First-principles data

When gaseous ZrMeCl2 (name: dichloro(methyl)zirconium) is calculated with G0W0@ωB97X-D3(BJ)//ωB97X-D3(BJ) (remark: not checked against measurements), the vertical ionization energy from occupied level 7 (counted from the HOMO, degenerate levels as one) is 14.3 eV, the vertical ionization energy from occupied level 8 (counted from the HOMO, degenerate levels as one) is 22.0 eV, the vertical ionization energy from occupied level 9 (counted from the HOMO, degenerate levels as one) is 24.4 eV, the vertical ionization energy from occupied level 10 (counted from the HOMO, degenerate levels as one) is 37.6 eV and the vertical ionization energy from occupied level 11 (counted from the HOMO, degenerate levels as one) is 38.1 eV. We ran RPBE//r2SCAN+rVV10 on the reaction F(g) → F(surface) on initially unpassivated tungsten (100) surface with fluorine adsorbed to an areal density of 5.0 atoms/nm² (0.80 nm² cell) (remark: r2SCAN+rVV10 missed its lab check; r2SCAN+rVV10's magnetism here may be an artefact) and found that its average reaction energy from zero to this coverage is -5.29 eV. When an In dangling bond with two P and one O back bonds near the interface between Al₂O₃ and In-terminated InP(001) (0.5 Å into the InP from interface 1, the upper cation-terminated (001) face of InP against Al2O3, total charge 0, reaction: In• + HCl → In-Cl + H) is calculated with LC-ωPBE + transition-state theory with a kT/h prefactor (remark: one path at one site in one model; the released atom ends up bonded, not free; a higher saddle may be missing; not checked against measurements), the log₁₀ of the forward reaction rate (s⁻¹) including zero-point energy at 125 °C is 0.3 and the log₁₀ of the forward reaction rate (s⁻¹) including zero-point energy at 400 °C is 5.7. When Si(CH₃)₃(OC(CH₃)(CHC(CH₃)(O)))* → acac* + Si(CH₃)₃* on Pt(111) (acac: acetylacetonate) is calculated with harmonic transition-state theory on optB88-vdW//rev-vdW-DF2 (remark: the same calculation in rev-vdW-DF2 missed its lab check on barriers), the log10(k_1/s⁻¹), forward step, T = 200 °C is -2.2, the log10(k_1/s⁻¹), forward step, T = 300 °C is 0.2, the log10(k_1/s⁻¹), forward step, T = 400 °C is 1.9, the log10 of the reverse reaction rate per site in s⁻¹ at unit coverages and 300 °C is 1.0 and the reactive sticking coefficient at 300 °C (log10) is -3.4. When a metal with a share of the trapped electrons at an O vacancy (charge 0) in a-In–Ga–Zn–O with cation ratio In:Ga:Zn = 1:4:1 is calculated with LAK on r2SCAN geometries (remark: such values missed their lab check, which had only other elements; a learned potential made the glass; some sites may ionize in a larger cell; some sites include a lasting rearrangement of the glass), the mean magnitude of the ¹¹⁵In quadrupolar coupling constant C_Q over 10 sites where that atom is In is 268 MHz, the smallest absolute ¹¹⁵In quadrupole coupling constant C_Q among 10 sites where the atom is In is 102 MHz, the largest absolute ¹¹⁵In quadrupole coupling constant C_Q among 10 sites where the atom is In is 489 MHz and the site-to-site variation in the absolute ¹¹⁵In quadrupole coupling constant C_Q (1σ, 10 indium sites) is 128 MHz. We ran r2SCAN on He trapped at a vacancy of Si in TiSi [Pnma] (He next to 3 Ti) (remark: rough, from a coarse k-mesh) and found that its Ω_rel is -0.7 Å³. We ran r2SCAN ΔSCF on r2SCAN+rVV10 geometries on a Sb atom (in C6H18SbSi2Sn; bonded to 2 Si and Sn) of the adsorbed product of the step O-SnCl* + Sb(SiMe3)3 → O-Sn(Sb(SiMe3)2)* + SiMe3Cl (earlier: SnCl2 binds at O-H and loses Cl as HCl) on α-cristobalite SiO₂(101) with 4.9 Q³ silanols/nm² (coverage 0.61 per nm²) (remark: not checked against measurements; the product may have lower forms) and found that its core-level Sb 3d5/2 binding-energy shift (relative to Sb bonded to 3 Si in gaseous Sb(SiMe3)3) is -0.36 eV, its initial-state part of the Sb 3d5/2 shift (relative to Sb bonded to 3 Si in gaseous Sb(SiMe3)3) is 0.38 eV and its final-state (screening) part of the Sb 3d5/2 shift (relative to Sb bonded to 3 Si in gaseous Sb(SiMe3)3) is -0.74 eV. When the reaction N2H4(g) → NH2* + NH2* (dissociative adsorption; NH2 goes to the Al atom and NH2 to the N atom) at two top atoms that face each other across a trough (bare Al and bare N) on clean AlN(101̄0) surface (1.23 nm² cell) is calculated with rev-vdW-DF2//r2SCAN+rVV10 (remark: r2SCAN+rVV10 missed its lab check on barriers), the E_act (adsorbed reactants → TS) is 2.38 eV, the transition-state energy relative to the separated reactants is -0.24 eV and the barrier ΔE‡ to the back reaction is 1.96 eV. We ran rev-vdW-DF2 on the reaction Al(N(CH₃)₂)F₂* → AlF₂* + N(CH₃)₂* on Al-terminated D023-ZrAl₃(110) (remark: this method puts whole depositions too far uphill) and found that its ΔE_rxn (species adsorbed separately) is 0.08 eV. We ran rev-vdW-DF2//r2SCAN+rVV10 on the removal of one surface atom as CCl2(g) on diamond(111), with one H on each top C atom, after replacing 9.1 H per nm² by Cl (0.88 nm² cell) (remark: not checked against measurements; an upper bound) and found that its lowest-energy removal cost among the sites examined, any ligands taken off the surface is 7.28 eV. When a ZrO₂(001) thin-film capacitor (monoclinic P21/c phase, Rh(110) electrodes, short-circuited) (8 cation planes thick, clamped to the polar phase's lattice, twofold axis a along the polar phase's long axis, fcc Rh strained to fit the film, abrupt single-domain model) is calculated with LDA on r2SCAN+rVV10 geometries (remark: the same calculation in HSE06 missed its lab check), the Schottky barrier for electrons, averaged over the two electrodes is 1.12 eV and the hole injection barrier averaged over the top and bottom electrodes is 2.49 eV. We ran r2SCAN-D4//ωB97X-D3(BJ) on the gas-phase dissociative electron attachment e⁻ + PdCl2(tmeda) → PdCl(tmeda) + Cl⁻ (tmeda: tetramethylethylenediamine) (remark: not checked against measurements) and found that its reaction threshold energy from thermochemistry at 0 K is -0.02 eV. When magnesium-doped wurtzite ZnS (50% of cation sites) (stress-free, one quasi-random Zn24Mg24S48 cell, single domain) is calculated with r2SCAN+rVV10 (remark: not checked against measurements), the piezoelectric stress coefficient e33 is 0.45 C/m2, the piezoelectric stress coefficient e31 is -0.23 C/m2, the piezoelectric stress coefficient e15 is -0.18 C/m2 and the e31,eff of a substrate-clamped thin film is -0.41 C/m2. We ran ωB97M-V//ωB97X-D3(BJ) on the insertion channel of the gas-phase SiCl₂ + ReCl₅ reaction leading to Re(SiCl₃)Cl₄ (remark: this method missed its lab check on transition metals' reaction enthalpies; strong spin-orbit coupling is left out; an atom bridges the metal and another atom in the product) and found that its ΔH of reaction at 298 K is -182.5 kJ/mol, its reaction Gibbs free energy (T = 100 °C, p = 1 bar) is -118.6 kJ/mol, its reaction Gibbs free energy (T = 200 °C, p = 1 bar) is -100.7 kJ/mol, its reaction Gibbs free energy (T = 300 °C, p = 1 bar) is -82.8 kJ/mol and its reaction Gibbs free energy (T = 400 °C, p = 1 bar) is -65.0 kJ/mol. When Ag interstitial in a-In₂O₃ (charge +2, mean over cells) is calculated with HSE06 on r2SCAN geometries (remark: not checked against measurements; a learned potential made the glass; charge or spin leaves the guest in some cells), the barrier to diffuse 10 Å from its lowest-energy site is 2.51 eV. When one impact of a neutral 15 eV Ar atom on Si(100)-(2×1) surface with all dimers doubly occupied by H (one per dimer atom) (incident along the normal, aimed at a point 0.1 Å from the middle of the widest gap between the top atoms, on a line that passes 1.91 Å from Si 1.2 Å below the top and 0.15 Å from Si 2.5 Å below the top, slab at 0 K, depths below the host's highest atom, negative above it) is calculated with r2SCAN molecular dynamics (remark: one trajectory, not a mean), the substrate kinetic energy E_k at 490.3 fs is 7.04 eV and the substrate kinetic energy E_k at 532.1 fs is 4.66 eV. We ran ωB97M-V/C-PCM//B3LYP-D4 on the aqueous cleavage of the Si-O bond of Si(OH)3-OAs(OH)2 (a cluster model of arsenic-doped oxide) by water (helped by NH3) (3 further explicit waters, etchant at 1 mol/L, associative path) (remark: this method missed its lab check) and found that its complexation free energy at 25 °C (reactant complex minus separated reactants) is 6.6 kJ/mol, its Gibbs energy of activation for TS1 measured from the separated reactants (Si-O formation and H transfer, 25 °C) is 53.7 kJ/mol, its Gibbs free energy of the intermediate (adduct) relative to the separated reactants at 25 °C is 35.6 kJ/mol, its relative free energy of TS2 at 25 °C (Si-O cleavage, separated reactants taken as zero) is 53.5 kJ/mol and its product-complex free energy at 25 °C, referenced to the free reactants is 14.2 kJ/mol. We ran DD-r2SCAN on gallium-site rhenium (ReGa) in zinc-blende gallium(III) phosphide (net spin 0 μB at charge 0 and 1 μB at charge -1) (remark: such barriers missed their lab check, and real ones can be far lower) and found that its E_b (Marcus), electron capture, q = 0 is 0.21 eV. We ran RPBE on rescaled rev-vdW-DF2 geometries on one Cu atom filling a single Ni vacancy 4.3 Å beneath the Al-terminated (100) facet of NiAl (remark: the same calculation in rev-vdW-DF2 missed its lab check on pure metals; the clean slab may be magnetic) and found that its Cu_Ni defect formation energy (μ_Cu from solid Cu, μ_Ni from ferromagnetic bulk Ni) is 0.86 eV. We ran r2SCAN on an O atom (bonded to 2 In and 1 Ga at 1.81 to 2.17 Å) in a-InGaZnO₄ model prepared by cooling at 3 K/ps (defect-free, quenched sample 6) (remark: such values missed their lab check; a learned potential made the glass) and found that its ¹⁷O NMR quadrupolar coupling parameter C_Q is 4.01 MHz and its quadrupolar asymmetry is 0.14. When a Si atom (bonded to 1 H at 1.47 Å, 2 Si at 2.34 to 2.35 Å and 1 Ge at 2.39 Å; bonded to the added H; 4.6 Å into the Si0.75Ge0.25 from the Si0.75Ge0.25/SiO2 interface at the channel's upper face) at a Si vacancy with added 3 H (charge -1; 3.2 Å into the Si0.75Ge0.25 from the Si0.75Ge0.25/SiO2 interface at the channel's upper face) in a stack of HfO₂/SiO₂ bilayer on (001)-oriented Si₀.₇₅Ge₀.₂₅ epitaxially strained to the Si lattice is calculated with HSE06 ΔSCF (remark: atoms' shifts narrowly missed their lab check; one small model of the interface; the alloy is an ordered stand-in; the frozen core made Si's shifts 12% too large in test molecules), the ΔBE (Si 2p, same atom, with defect minus without) is -0.48 eV. We ran HISS on (V_O + H) near the interface of monolayer WSe₂ with an overlying amorphous Al₂O₃ film (1.7 Å into the amorphous Al2O3 from interface 1) (remark: one site in one model; one charge is only metastable; the passivant doesn't stay bonded at the defect; a nearby site is lower; a lower state of another sort isn't counted; includes a wider rearrangement of the stack; an unsure charge correction; its depth differs with its charge; the same calculation in HSE06 missed its lab check) and found that its (+3/+1) charge transition level above the VBM of monolayer WSe₂ is -0.61 eV. We ran r2SCAN on P substituted for Si at the coincidence interface of tetragonal MoSi₂(110) and the O-terminated α-quartz SiO₂(0001) surface (one solute atom per 1.59 nm², matched at 9:7 surface cells, rotated by 19°, SiO2 strained by 4.4% and 4%) (remark: not checked against measurements; an idealized interface, with no sites tried inside the SiO2; the partner has distorted) and found that its segregation energy at the most stable site, relative to a substitutional site in bulk MoSi₂ (negative = favorable segregation) is -0.63 eV. When an O atom (bonded to H and O; donating an H bond to N) of intact adsorbed H2O2 on clean β-Si₃N₄(0001) surface (coverage 0.67 per nm²) is calculated with r2SCAN on r2SCAN+rVV10 geometries (remark: the surface is metastable, as it has a lower form; at best metastable, as a reacted form is lower; less sure, as electrons probably drifted into a level that the hole pulls down), the final-state Bader charge of O, including the core-hole charge is -0.39 e and the adsorbate's uptake of Bader electrons in response to core ionisation (overstates the charge transfer) is 0.68. When Ni interstitial in a-Hf₂Si₂O₅N₂ (charge +1, mean over cells) is calculated with DD-PBE0 on r2SCAN geometries (remark: not checked against measurements; a learned potential made the glass), the barrier to diffuse 10 Å from its lowest-energy site is 1.90 eV. We ran rev-vdW-DF2 on the reaction Ir(MeCp)(chd)* + O* → Ir(cyclo[C(CH2)CHCHCHCH])(chd)* + OH* on Ir(211) precovered with 7.7 O per nm² (1.82 nm² cell, chd: 1,3-cyclohexadiene) (remark: this method missed its lab check on clean surfaces' barriers; an adsorbate's ring lies on the surface, and has nearly left its metal; an adsorbed state may be short-lived; the barrier may be too low, as DFT didn't follow the whole path) and found that its activation barrier with respect to the separately adsorbed reactants is 0.78 eV. We ran ωB97M-V/SMD//B3LYP-D4 on the aqueous cleavage of the Si-N bond of Si(NH2)(OH)2-NHSiH3 (a cluster model of silicon nitride) by HF2⁻ with NH4⁺ (3 further explicit waters, etchant at 1 mol/L, its parts already together, a second alternative to the lowest path found, associative path) (remark: this method missed its lab check; ωB97M-V's Si-N barriers are far below those from measured etch rates) and found that its maximum Gibbs energy rise from the reactants or any minimum to a later transition state at 25 °C is 61.3 kJ/mol. When a free-standing 0.58 nm diameter [001] nanowire of HfSi2 [Cmcm] (6 atoms per repeat, as Hf2Si4, 300 K, current along the wire) is calculated with PBEsol on rescaled r2SCAN geometries (remark: not checked against measurements), the ballistic conductance G_b with E_F shifted by -0.2 eV is 4.05 G₀, the ballistic conductance G_b with E_F shifted by -0.1 eV is 4.96 G₀, the ballistic conductance G_b with E_F shifted by +0.1 eV is 5.01 G₀ and the ballistic conductance G_b with E_F shifted by +0.2 eV is 5.14 G₀. When the reaction Hf(dmae)* + F* + Hdmae(g) → Hf(dmae)2* + HF(g) (dmae = 2-dimethylaminoethoxide) at a top Hf atom (originally bonded to 6 F) on (100) HfF₄ (1.52 nm² cell) is calculated with RPBE//r2SCAN+rVV10 (remark: not checked against measurements; a state may be metastable), the ligand uptake energy (negative = exothermic) is 1.17 eV. We ran DD-r2SCAN on Si on Ga's site next to a vacancy of As in zinc-blende GaAs [F-43m] (in its lowest form at each charge) (remark: the pair may not be bound) and found that its relaxation volume in charge state +2 with the Fermi level at the valence band maximum is 4.0 Å³, its relaxation volume of the defect with charge +2, electron chemical potential at the CBM is 40.5 Å³, its sensitivity of the defect formation energy to biaxial tensile strain in the (001) plane, charge state +2, electron chemical potential at the VBM is -21 meV/%, its strain derivative of the defect formation energy for uniaxial stress along [110] (tensile strain positive), charge state +2, E_F at the VBM, minimum over defect orientations is -14 meV/% and its max. dE_f/dε over orientations (uniaxial stress ∥ [110], tensile ε > 0, q = +2, E_F = E_VBM) is -7 meV/%. When a surface Si atom (bonded to 3 C, and to O of the adsorbate; level with the adsorbate-free surface's top heavy atom; one of 2 alike) beside reacted acetic acid (split into C2H3O2 (on C and Si) and H (on C)) on bare 4H-polytype SiC(112̄0) (coverage 0.93 per nm²) is calculated with r2SCAN on r2SCAN+rVV10 geometries (remark: other products may be lower), the ground-state partial charge on Si from Bader analysis is 2.90 e, the final-state Bader charge of Si, including the core-hole charge is 2.22 e and the range of initial-state Si 2p3/2 core-level shifts among like atoms (max − min) is 0.28 eV. When an F atom (bonded to 2 Hf of the surface) of reacted BF3 (split into BF2 (on Hf and O) and F (on Hf)) on clean monoclinic HfO₂(001) surface (coverage 0.95 per nm²) is calculated with r2SCAN ΔSCF on r2SCAN+rVV10 geometries (remark: not checked against measurements; the surface is metastable, as it has a lower form; other products may be lower), the F 1s binding energy minus that of F bonded to B in gaseous BF₃ is -4.31 eV, the ΔBE_initial(F 1s) vs. F bonded to B in BF₃(g) is -1.38 eV and the electronic relaxation part of the fluorine 1s XPS shift, referenced to F attached to B in BF₃ vapour is -2.93 eV.